Computed values

r2SCAN+rVV10 run on α-quartz SiO2(10-10) with 7.6 vicinal silanols per nm², band of the symmetric Si-C stretch of CH3 bonded to Si (mixed with the symmetric Si-O stretch of O bonded to two Si; one mode per cell) at the reacting site after the step O-H* + SiMe3(NMe2) → O-SiMe3* + HNMe2, 1.3 nm² cell (remark: not checked against measurements; the product may have lower forms; less sure, as it couples to atoms that were held) finished: infrared intensity (per cell, field normal to the surface) = 3.6 km/mol